First-principles data

[DFT-r2SCAN] ScHf3Si4 (Pmm2, orthorhombic): net moment = 0.00 μB/atom
[DFT-r2SCAN] Ag16Mg7Ga8SnF56 (C2/m): net moment = 0.00 μB/atom